Relaxed structures from a DFT study of a neutral Bi atom on Si's site in H-covered Si(001)-2×1, strained by −1.5% in its plane

They can include metastable forms and reference structures, such as a clean host or a free molecule. Learned potentials proposed many of the starting structures, and made any amorphous part.

A slab (BiH48Si223, net moment 1 μB), relaxed in r2SCAN+rVV10 with the first 64 atoms held:
272
Lattice="15.1441 0 0 0 15.1441 0 0 0 32.5" pbc="T T F"
H 1.122 1.893 6
H 2.664 1.893 6
H 4.908 1.893 6
H 6.45 1.893 6
H 8.694 1.893 6
H 10.236 1.893 6
H 12.48 1.893 6
H 14.022 1.893 6
H 1.122 5.679 6
H 2.664 5.679 6
H 4.908 5.679 6
H 6.45 5.679 6
H 8.694 5.679 6
H 10.236 5.679 6
H 12.48 5.679 6
H 14.022 5.679 6
H 1.122 9.465 6
H 2.664 9.465 6
H 4.908 9.465 6
H 6.45 9.465 6
H 8.694 9.465 6
H 10.236 9.465 6
H 12.48 9.465 6
H 14.022 9.465 6
H 1.122 13.251 6
H 2.664 13.251 6
H 4.908 13.251 6
H 6.45 13.251 6
H 8.694 13.251 6
H 10.236 13.251 6
H 12.48 13.251 6
H 14.022 13.251 6
Si 0 1.893 6.98
Si 3.786 1.893 6.98
Si 7.572 1.893 6.98
Si 11.358 1.893 6.98
Si 0 5.679 6.98
Si 3.786 5.679 6.98
Si 7.572 5.679 6.98
Si 11.358 5.679 6.98
Si 0 9.465 6.98
Si 3.786 9.465 6.98
Si 7.572 9.465 6.98
Si 11.358 9.465 6.98
Si 0 13.251 6.98
Si 3.786 13.251 6.98
Si 7.572 13.251 6.98
Si 11.358 13.251 6.98
Si 0 0 8.354
Si 3.786 0 8.354
Si 7.572 0 8.354
Si 11.358 0 8.354
Si 0 3.786 8.354
Si 3.786 3.786 8.354
Si 7.572 3.786 8.354
Si 11.358 3.786 8.354
Si 0 7.572 8.354
Si 3.786 7.572 8.354
Si 7.572 7.572 8.354
Si 11.358 7.572 8.354
Si 0 11.358 8.354
Si 3.786 11.358 8.354
Si 7.572 11.358 8.354
Si 11.358 11.358 8.354
Si 1.893 0 9.723
Si 5.679 0 9.729
Si 9.465 0 9.723
Si 13.251 0 9.729
Si 1.893 3.786 9.724
Si 5.679 3.786 9.729
Si 9.465 3.786 9.723
Si 13.251 3.786 9.729
Si 1.893 7.572 9.723
Si 5.679 7.572 9.729
Si 9.465 7.572 9.723
Si 13.251 7.572 9.729
Si 1.893 11.359 9.724
Si 5.679 11.358 9.729
Si 9.465 11.358 9.723
Si 13.251 11.358 9.729
Si 1.893 1.892 11.095
Si 5.68 1.894 11.104
Si 9.465 1.893 11.094
Si 13.25 1.894 11.105
Si 1.893 5.679 11.094
Si 5.679 5.679 11.105
Si 9.465 5.679 11.093
Si 13.251 5.679 11.105
Si 1.893 9.465 11.094
Si 5.679 9.465 11.105
Si 9.465 9.465 11.093
Si 13.251 9.465 11.105
Si 1.893 13.252 11.095
Si 5.68 13.25 11.104
Si 9.465 13.251 11.094
Si 13.25 13.251 11.105
Si 0.005 1.893 12.473
Si 3.781 1.894 12.473
Si 7.579 1.893 12.473
Si 11.351 1.894 12.474
Si 0.006 5.679 12.473
Si 3.78 5.679 12.473
Si 7.579 5.679 12.473
Si 11.351 5.68 12.473
Si 0.006 9.464 12.473
Si 3.78 9.465 12.473
Si 7.579 9.465 12.473
Si 11.351 9.465 12.473
Si 0.005 13.251 12.473
Si 3.781 13.251 12.473
Si 7.579 13.25 12.473
Si 11.351 13.251 12.474
Si 0.006 0 13.847
Si 3.781 0 13.847
Si 7.583 0 13.847
Si 11.346 0 13.848
Si 0.01 3.786 13.847
Si 3.776 3.787 13.848
Si 7.583 3.786 13.848
Si 11.346 3.787 13.848
Si 0.01 7.572 13.848
Si 3.777 7.572 13.848
Si 7.583 7.572 13.848
Si 11.346 7.572 13.848
Si 0.01 11.357 13.847
Si 3.776 11.358 13.848
Si 7.583 11.357 13.848
Si 11.346 11.358 13.848
Si 1.894 0 15.233
Si 5.684 0 15.204
Si 9.464 0 15.244
Si 13.246 0 15.204
Si 1.893 3.787 15.242
Si 5.68 3.787 15.201
Si 9.464 3.787 15.246
Si 13.25 3.787 15.199
Si 1.893 7.572 15.241
Si 5.681 7.572 15.201
Si 9.464 7.572 15.245
Si 13.25 7.572 15.201
Si 1.893 11.357 15.242
Si 5.68 11.357 15.201
Si 9.464 11.357 15.246
Si 13.25 11.357 15.199
Si 1.894 1.889 16.617
Si 5.684 1.896 16.569
Si 9.464 1.893 16.627
Si 13.247 1.896 16.567
Si 1.893 5.681 16.626
Si 5.681 5.679 16.568
Si 9.464 5.68 16.63
Si 13.25 5.679 16.566
Si 1.893 9.463 16.626
Si 5.681 9.465 16.568
Si 9.464 9.464 16.63
Si 13.25 9.465 16.566
Si 5.684 13.248 16.569
Si 13.247 13.248 16.567
Si 1.894 13.255 16.617
Si 9.463 13.251 16.627
Si 3.816 1.89 17.962
Si 7.545 1.899 17.979
Si 11.384 1.898 17.974
Si 15.116 1.888 17.961
Si 3.818 5.68 17.97
Si 7.54 5.68 17.977
Si 11.389 5.679 17.973
Si 15.112 5.68 17.969
Si 3.818 9.464 17.97
Si 7.54 9.464 17.977
Si 11.389 9.465 17.973
Si 15.112 9.464 17.969
Si 7.545 13.245 17.979
Si 11.384 13.246 17.974
Si 3.816 13.254 17.962
Si 15.116 13.256 17.961
Si 3.831 0 19.339
Si 7.524 0 19.344
Si 11.407 0 19.34
Si 15.097 0 19.341
Si 3.829 3.781 19.335
Si 15.105 3.78 19.331
Si 3.834 7.572 19.347
Si 11.407 7.572 19.348
Si 15.097 7.572 19.347
Si 3.829 11.363 19.335
Si 15.105 11.364 19.331
Si 7.533 3.793 19.359
Si 11.393 3.79 19.354
Si 7.521 7.572 19.354
Si 7.533 11.351 19.359
Si 11.393 11.354 19.354
Si 1.893 0 20.621
Si 9.468 0 20.617
Si 1.894 3.786 20.621
Si 1.894 7.572 20.627
Si 9.467 7.572 20.629
Si 1.894 11.358 20.621
Si 9.464 3.814 20.663
Si 9.464 11.33 20.663
Si 5.674 0 20.806
Si 13.251 0 20.808
Si 5.669 3.78 20.8
Si 13.259 3.771 20.788
Si 5.675 7.572 20.82
Si 13.251 7.572 20.814
Si 5.669 11.364 20.8
Si 13.26 11.374 20.787
Si 1.893 1.893 21.961
Si 9.466 1.891 21.962
Si 1.897 5.677 21.965
Si 9.465 5.721 22.017
Si 9.465 9.423 22.017
Si 1.897 9.467 21.965
Si 1.893 13.251 21.961
Si 9.467 13.253 21.962
Si 5.675 1.891 22.214
Si 13.252 1.892 22.215
Si 5.665 5.664 22.212
Si 13.266 5.654 22.192
Si 5.665 9.48 22.212
Si 13.265 9.491 22.192
Si 5.675 13.254 22.214
Si 13.252 13.252 22.215
Si 0.103 1.893 23.468
Si 3.681 1.893 23.47
Si 7.674 1.875 23.461
Si 11.255 1.89 23.468
Si 7.642 5.65 23.474
Si 0.1 5.672 23.462
Si 3.68 5.681 23.482
Si 11.292 5.655 23.479
Si 0.1 9.472 23.462
Si 3.68 9.463 23.482
Si 7.642 9.494 23.474
Si 11.292 9.489 23.479
Si 0.103 13.251 23.468
Si 3.681 13.251 23.47
Si 7.674 13.269 23.461
Si 11.255 13.254 23.469
Si 0.691 0 24.711
Si 3.09 0 24.712
Si 8.267 0 24.714
Si 10.665 0 24.714
Si 0.691 3.785 24.712
Si 3.09 3.784 24.716
Si 8.256 3.76 24.698
Si 10.657 3.774 24.722
Si 0.669 7.572 24.698
Si 3.07 7.572 24.721
Si 0.691 11.359 24.712
Si 3.09 11.361 24.716
Si 8.256 11.383 24.698
Si 10.657 11.371 24.722
Si 11.15 7.572 24.757
Bi 7.756 7.572 25.324
H 5.921 7.573 25.383
H 11.942 7.572 26.023
H 0.13 0 26.094
H 3.65 0 26.096
H 7.702 0 26.096
H 11.227 0 26.097
H 0.126 3.785 26.094
H 3.648 3.778 26.101
H 7.695 3.764 26.083
H 11.211 3.764 26.108
H 0.103 7.572 26.079
H 3.57 7.572 26.126
H 0.126 11.359 26.094
H 3.648 11.366 26.101
H 7.694 11.38 26.083
H 11.211 11.38 26.108

A slab (BiH48Si223, net moment 1 μB), relaxed in r2SCAN+rVV10 with the first 64 atoms held:
272
Lattice="15.1441 0 0 0 15.1441 0 0 0 32.5" pbc="T T F"
H 1.122 1.893 6
H 2.664 1.893 6
H 4.908 1.893 6
H 6.45 1.893 6
H 8.694 1.893 6
H 10.236 1.893 6
H 12.48 1.893 6
H 14.022 1.893 6
H 1.122 5.679 6
H 2.664 5.679 6
H 4.908 5.679 6
H 6.45 5.679 6
H 8.694 5.679 6
H 10.236 5.679 6
H 12.48 5.679 6
H 14.022 5.679 6
H 1.122 9.465 6
H 2.664 9.465 6
H 4.908 9.465 6
H 6.45 9.465 6
H 8.694 9.465 6
H 10.236 9.465 6
H 12.48 9.465 6
H 14.022 9.465 6
H 1.122 13.251 6
H 2.664 13.251 6
H 4.908 13.251 6
H 6.45 13.251 6
H 8.694 13.251 6
H 10.236 13.251 6
H 12.48 13.251 6
H 14.022 13.251 6
Si 0 1.893 6.98
Si 3.786 1.893 6.98
Si 7.572 1.893 6.98
Si 11.358 1.893 6.98
Si 0 5.679 6.98
Si 3.786 5.679 6.98
Si 7.572 5.679 6.98
Si 11.358 5.679 6.98
Si 0 9.465 6.98
Si 3.786 9.465 6.98
Si 7.572 9.465 6.98
Si 11.358 9.465 6.98
Si 0 13.251 6.98
Si 3.786 13.251 6.98
Si 7.572 13.251 6.98
Si 11.358 13.251 6.98
Si 0 0 8.354
Si 3.786 0 8.354
Si 7.572 0 8.354
Si 11.358 0 8.354
Si 0 3.786 8.354
Si 3.786 3.786 8.354
Si 7.572 3.786 8.354
Si 11.358 3.786 8.354
Si 0 7.572 8.354
Si 3.786 7.572 8.354
Si 7.572 7.572 8.354
Si 11.358 7.572 8.354
Si 0 11.358 8.354
Si 3.786 11.358 8.354
Si 7.572 11.358 8.354
Si 11.358 11.358 8.354
Si 1.893 -0.001 9.724
Si 5.679 0 9.729
Si 9.465 0 9.723
Si 13.25 0.001 9.728
Si 1.893 3.786 9.724
Si 5.679 3.786 9.729
Si 9.465 3.786 9.723
Si 13.251 3.786 9.729
Si 1.893 7.572 9.724
Si 5.679 7.572 9.729
Si 9.465 7.572 9.723
Si 13.251 7.572 9.729
Si 1.893 11.358 9.724
Si 5.679 11.358 9.729
Si 9.465 11.358 9.723
Si 13.25 11.357 9.728
Si 1.894 1.893 11.095
Si 5.681 1.893 11.104
Si 9.466 1.893 11.094
Si 13.251 1.893 11.106
Si 1.893 5.679 11.095
Si 5.68 5.679 11.105
Si 9.465 5.679 11.093
Si 13.25 5.679 11.105
Si 1.894 9.465 11.095
Si 5.681 9.464 11.104
Si 9.466 9.465 11.094
Si 13.251 9.465 11.106
Si 1.892 13.251 11.097
Si 5.68 13.251 11.104
Si 9.464 13.251 11.093
Si 13.247 13.252 11.101
Si 0.007 1.893 12.475
Si 3.782 1.893 12.473
Si 7.58 1.893 12.474
Si 11.351 1.893 12.474
Si 0.005 5.679 12.473
Si 3.781 5.679 12.473
Si 7.579 5.679 12.473
Si 11.351 5.679 12.473
Si 0.006 9.465 12.474
Si 3.782 9.465 12.473
Si 7.58 9.464 12.474
Si 11.351 9.465 12.474
Si -0.001 13.251 12.469
Si 3.782 13.251 12.474
Si 7.579 13.251 12.473
Si 11.35 13.251 12.472
Si 3.781 0 13.848
Si 7.585 0 13.848
Si 11.346 0 13.847
Si 0.009 3.787 13.849
Si 3.778 3.786 13.847
Si 7.584 3.786 13.848
Si 11.347 3.787 13.848
Si 0.009 7.571 13.849
Si 3.778 7.572 13.848
Si 7.584 7.571 13.848
Si 11.346 7.572 13.848
Si 0.005 11.361 13.845
Si 3.781 11.357 13.847
Si 7.585 11.357 13.848
Si 11.346 11.359 13.847
Si 0.006 15.142 13.845
Si 5.685 0 15.204
Si 9.466 0 15.246
Si 13.247 0.003 15.202
Si 1.894 3.787 15.24
Si 5.682 3.786 15.202
Si 9.465 3.786 15.246
Si 13.249 3.788 15.203
Si 1.894 7.572 15.24
Si 5.682 7.572 15.202
Si 9.465 7.571 15.246
Si 13.249 7.57 15.203
Si 1.892 11.365 15.231
Si 5.685 11.357 15.205
Si 9.465 11.358 15.246
Si 13.247 11.355 15.202
Si 1.893 15.138 15.232
Si 1.884 1.885 16.608
Si 5.683 1.894 16.57
Si 9.465 1.893 16.63
Si 13.239 1.897 16.571
Si 1.897 5.679 16.624
Si 5.681 5.679 16.568
Si 9.466 5.679 16.632
Si 13.246 5.679 16.572
Si 1.884 9.474 16.608
Si 5.683 9.463 16.57
Si 9.464 9.464 16.63
Si 13.239 9.46 16.571
Si 1.914 13.251 16.622
Si 5.692 13.251 16.572
Si 9.469 13.251 16.63
Si 13.258 13.251 16.562
Si 3.805 1.879 17.949
Si 3.804 9.481 17.948
Si 7.546 1.895 17.98
Si 11.38 1.904 17.986
Si 15.11 1.89 17.959
Si 3.82 5.679 17.972
Si 7.542 5.678 17.977
Si 11.385 5.679 17.984
Si 15.115 5.679 17.966
Si 7.546 9.462 17.98
Si 11.38 9.453 17.986
Si 15.11 9.467 17.959
Si 3.836 13.252 17.98
Si 7.55 13.251 17.984
Si 11.398 13.251 17.967
Si 15.131 13.25 17.953
Si 11.418 -0.001 19.341
Si 3.811 3.764 19.32
Si 15.086 3.781 19.333
Si 3.81 7.595 19.319
Si 15.086 7.576 19.334
Si 11.418 11.358 19.341
Si 15.121 11.362 19.328
Si 15.12 15.138 19.327
Si 3.854 0.006 19.351
Si 7.542 0.005 19.358
Si 7.533 3.79 19.357
Si 11.38 3.797 19.375
Si 7.533 7.566 19.356
Si 11.379 7.56 19.376
Si 3.855 11.353 19.35
Si 7.541 11.352 19.357
Si 1.91 -0.001 20.62
Si 9.487 0.004 20.633
Si 1.879 3.778 20.613
Si 1.879 7.579 20.612
Si 1.911 11.359 20.62
Si 9.487 11.352 20.632
Si 9.445 3.809 20.689
Si 9.444 7.547 20.689
Si 5.701 0.013 20.83
Si 5.654 3.744 20.767
Si 13.248 3.787 20.809
Si 5.654 7.615 20.766
Si 13.248 7.57 20.809
Si 5.7 11.347 20.829
Si 13.278 11.369 20.785
Si 13.279 15.132 20.785
Si 1.814 5.678 21.937
Si 1.914 1.891 21.96
Si 9.505 1.891 21.988
Si 5.459 5.681 22.026
Si 1.915 9.466 21.96
Si 9.503 9.465 21.987
Si 9.489 13.25 21.965
Si 1.913 13.251 21.961
Si 9.429 5.677 22.09
Si 13.291 1.874 22.186
Si 13.222 5.678 22.22
Si 13.29 9.483 22.187
Si 5.697 13.251 22.223
Si 13.278 13.251 22.204
Si 5.713 1.908 22.254
Si 5.712 9.451 22.253
Si 3.594 5.679 23.418
Si 0.123 1.885 23.461
Si 3.698 1.896 23.478
Si 7.735 1.859 23.508
Si 11.327 1.866 23.46
Si 0.06 5.679 23.475
Si 11.265 5.677 23.535
Si 0.123 9.472 23.46
Si 3.698 9.462 23.479
Si 7.732 9.498 23.507
Si 11.324 9.489 23.46
Si 11.29 13.249 23.46
Si 0.123 13.251 23.465
Si 3.7 13.251 23.474
Si 7.698 13.25 23.466
Bi 7.43 5.675 23.932
Si 3.107 -0.001 24.716
Si 0.679 3.785 24.706
Si 3.079 3.794 24.697
Si 0.679 7.573 24.706
Si 3.078 7.563 24.697
Si 0.708 11.36 24.711
Si 3.106 11.358 24.717
Si 8.308 11.391 24.72
Si 10.705 11.367 24.713
Si 0.708 15.142 24.711
Si 8.311 15.11 24.719
Si 10.708 15.132 24.713
Si 10.849 3.725 24.773
Si 10.845 7.629 24.772
Si 8.517 3.471 24.993
Si 8.512 7.882 24.989
H 0.143 0 26.093
H 3.665 -0.001 26.101
H 11.517 3.713 26.108
H 0.123 3.771 26.092
H 3.654 3.842 26.074
H 3.653 7.513 26.073
H 0.123 7.588 26.091
H 11.51 7.642 26.108
H 0.143 11.358 26.093
H 3.665 11.358 26.101
H 7.749 11.384 26.104
H 11.272 11.369 26.095
H 7.752 15.117 26.104
H 11.274 15.129 26.094
H 8.012 3.333 26.389
H 8.007 8.018 26.385

A slab (BiH48Si223, net moment 1 μB), relaxed in r2SCAN+rVV10 with the first 64 atoms held:
272
Lattice="15.1441 0 0 0 15.1441 0 0 0 32.5" pbc="T T F"
H 1.122 1.893 6
H 2.664 1.893 6
H 4.908 1.893 6
H 6.45 1.893 6
H 8.694 1.893 6
H 10.236 1.893 6
H 12.48 1.893 6
H 14.022 1.893 6
H 1.122 5.679 6
H 2.664 5.679 6
H 4.908 5.679 6
H 6.45 5.679 6
H 8.694 5.679 6
H 10.236 5.679 6
H 12.48 5.679 6
H 14.022 5.679 6
H 1.122 9.465 6
H 2.664 9.465 6
H 4.908 9.465 6
H 6.45 9.465 6
H 8.694 9.465 6
H 10.236 9.465 6
H 12.48 9.465 6
H 14.022 9.465 6
H 1.122 13.251 6
H 2.664 13.251 6
H 4.908 13.251 6
H 6.45 13.251 6
H 8.694 13.251 6
H 10.236 13.251 6
H 12.48 13.251 6
H 14.022 13.251 6
Si 0 1.893 6.98
Si 3.786 1.893 6.98
Si 7.572 1.893 6.98
Si 11.358 1.893 6.98
Si 0 5.679 6.98
Si 3.786 5.679 6.98
Si 7.572 5.679 6.98
Si 11.358 5.679 6.98
Si 0 9.465 6.98
Si 3.786 9.465 6.98
Si 7.572 9.465 6.98
Si 11.358 9.465 6.98
Si 0 13.251 6.98
Si 3.786 13.251 6.98
Si 7.572 13.251 6.98
Si 11.358 13.251 6.98
Si 0 0 8.354
Si 3.786 0 8.354
Si 7.572 0 8.354
Si 11.358 0 8.354
Si 0 3.786 8.354
Si 3.786 3.786 8.354
Si 7.572 3.786 8.354
Si 11.358 3.786 8.354
Si 0 7.572 8.354
Si 3.786 7.572 8.354
Si 7.572 7.572 8.354
Si 11.358 7.572 8.354
Si 0 11.358 8.354
Si 3.786 11.358 8.354
Si 7.572 11.358 8.354
Si 11.358 11.358 8.354
Si 1.893 0 9.724
Si 5.679 0 9.728
Si 9.465 0 9.724
Si 13.251 0.002 9.727
Si 1.893 3.786 9.724
Si 5.679 3.786 9.728
Si 9.465 3.786 9.724
Si 13.251 3.786 9.729
Si 1.893 7.572 9.724
Si 5.679 7.572 9.728
Si 9.465 7.572 9.724
Si 13.251 7.572 9.729
Si 1.893 11.358 9.724
Si 5.679 11.358 9.728
Si 9.465 11.358 9.724
Si 13.251 11.356 9.727
Si 1.893 1.893 11.095
Si 5.679 1.894 11.105
Si 9.466 1.893 11.095
Si 13.252 1.893 11.105
Si 1.892 5.679 11.095
Si 5.679 5.679 11.105
Si 9.466 5.679 11.095
Si 13.251 5.679 11.103
Si 1.893 9.465 11.095
Si 5.679 9.464 11.105
Si 9.465 9.465 11.095
Si 13.251 9.465 11.105
Si 1.893 13.251 11.095
Si 5.679 13.251 11.103
Si 9.465 13.251 11.095
Si 13.251 13.251 11.096
Si 0.006 1.893 12.475
Si 3.781 1.892 12.474
Si 7.577 1.893 12.474
Si 11.353 1.892 12.475
Si 0.005 5.68 12.474
Si 3.78 5.679 12.474
Si 7.578 5.679 12.474
Si 11.353 5.678 12.474
Si 0.005 9.466 12.474
Si 3.781 9.465 12.474
Si 7.577 9.466 12.474
Si 11.352 9.465 12.475
Si 0.001 13.252 12.468
Si 3.781 13.25 12.474
Si 7.577 13.252 12.474
Si 11.357 13.25 12.468
Si 3.778 -0.001 13.848
Si 7.58 0.001 13.848
Si 0.009 3.787 13.849
Si 3.776 3.786 13.848
Si 7.582 3.787 13.848
Si 11.349 3.786 13.849
Si 0.009 7.572 13.849
Si 3.776 7.571 13.848
Si 7.582 7.572 13.848
Si 11.349 7.571 13.849
Si 0.006 11.362 13.845
Si 3.778 11.357 13.848
Si 7.58 11.359 13.848
Si 11.352 11.361 13.845
Si 0.006 15.141 13.845
Si 11.353 15.14 13.845
Si 5.679 0 15.207
Si 13.251 0.002 15.205
Si 1.893 3.787 15.241
Si 5.679 3.785 15.203
Si 9.466 3.785 15.241
Si 13.251 3.787 15.205
Si 1.892 7.573 15.241
Si 5.679 7.573 15.203
Si 9.465 7.571 15.241
Si 13.251 7.571 15.205
Si 1.889 11.366 15.233
Si 5.679 11.358 15.207
Si 9.468 11.365 15.234
Si 13.251 11.356 15.205
Si 1.89 15.137 15.234
Si 9.469 15.137 15.233
Si 1.883 1.885 16.611
Si 5.679 1.895 16.573
Si 9.475 1.883 16.611
Si 13.251 1.896 16.574
Si 1.893 5.68 16.626
Si 5.679 5.679 16.57
Si 9.465 5.678 16.626
Si 13.251 5.679 16.573
Si 1.883 9.475 16.611
Si 5.679 9.463 16.573
Si 9.475 9.473 16.611
Si 13.251 9.462 16.574
Si 1.899 13.251 16.626
Si 5.679 13.251 16.577
Si 9.459 13.251 16.626
Si 13.251 13.251 16.568
Si 3.801 1.879 17.959
Si 7.558 1.874 17.958
Si 11.386 1.896 17.975
Si 15.117 1.895 17.975
Si 3.817 5.682 17.975
Si 7.541 5.676 17.975
Si 11.385 5.68 17.976
Si 15.117 5.678 17.976
Si 3.8 9.484 17.958
Si 7.557 9.479 17.959
Si 11.385 9.463 17.975
Si 15.117 9.462 17.975
Si 7.54 13.249 17.985
Si 15.12 13.25 17.966
Si 3.818 13.253 17.985
Si 11.383 13.253 17.966
Si 11.399 -0.001 19.342
Si 3.795 3.771 19.325
Si 7.566 3.766 19.323
Si 3.793 7.592 19.323
Si 7.564 7.587 19.325
Si 11.398 11.362 19.341
Si 15.104 11.359 19.342
Si 15.104 15.14 19.341
Si 3.835 0.005 19.361
Si 7.526 0 19.361
Si 11.398 3.79 19.355
Si 15.104 3.788 19.355
Si 11.398 7.57 19.355
Si 15.104 7.568 19.355
Si 3.832 11.358 19.361
Si 7.524 11.353 19.361
Si 1.892 0.001 20.636
Si 9.467 0 20.637
Si 1.891 11.358 20.637
Si 9.466 11.357 20.636
Si 5.681 3.579 20.681
Si 1.889 3.79 20.66
Si 9.469 3.79 20.659
Si 1.889 7.569 20.659
Si 9.469 7.568 20.66
Si 5.677 7.78 20.681
Si 13.252 3.784 20.809
Si 13.25 7.574 20.809
Si 5.678 11.368 20.833
Si 13.251 11.37 20.79
Si 5.68 15.134 20.834
Si 13.252 15.133 20.79
Si 1.887 1.89 21.986
Si 9.473 1.89 21.987
Si 1.855 5.68 22.018
Si 9.503 5.678 22.018
Si 1.885 9.468 21.987
Si 9.472 9.468 21.986
Si 1.892 13.251 21.976
Si 9.466 13.251 21.976
Si 13.252 1.874 22.19
Si 13.251 5.679 22.214
Si 13.251 9.484 22.19
Si 5.679 13.251 22.242
Si 13.251 13.251 22.21
Si 5.681 1.86 22.271
Bi 5.679 5.679 22.309
Si 5.677 9.498 22.271
Si 0.076 1.875 23.468
Si 3.663 1.896 23.509
Si 7.698 1.899 23.512
Si 11.284 1.872 23.468
Si 0.06 5.68 23.509
Si 11.298 5.678 23.509
Si 0.074 9.486 23.468
Si 3.66 9.459 23.512
Si 7.696 9.462 23.51
Si 11.282 9.483 23.468
Si 11.263 13.25 23.472
Si 0.095 13.253 23.472
Si 3.678 13.251 23.488
Si 7.68 13.252 23.488
Si 3.452 5.68 23.714
Si 7.907 5.678 23.715
Si 0.59 3.756 24.748
Si 10.772 3.754 24.748
Si 0.586 7.604 24.748
Si 10.769 7.602 24.748
Si 0.675 11.367 24.724
Si 3.073 11.366 24.735
Si 8.283 11.367 24.735
Si 10.682 11.364 24.724
Si 0.676 15.139 24.724
Si 3.075 15.135 24.735
Si 8.285 15.136 24.735
Si 10.683 15.135 24.724
Si 2.979 3.71 24.838
Si 8.382 3.711 24.84
Si 2.976 7.647 24.841
Si 8.379 7.649 24.838
H 11.382 3.74 26.11
H 15.125 3.744 26.111
H 11.378 7.614 26.111
H 15.12 7.618 26.11
H 0.108 11.366 26.105
H 3.627 11.365 26.122
H 7.729 11.366 26.121
H 11.248 11.361 26.105
H 0.11 15.142 26.105
H 3.629 15.137 26.121
H 7.732 15.138 26.122
H 11.25 15.136 26.105
H 3.523 3.685 26.227
H 7.839 3.686 26.229
H 3.519 7.672 26.229
H 7.835 7.673 26.227
